DFT results

Within r2SCAN+rVV10, against HSE06's band edges, P on S's site in Cd2ZnS3 in Cc is found to have an acceptor energy level E$_A$ measured from the top of the valence band of 1.00 eV and a deepest defect level measured from the nearest band edge of 1.00 eV.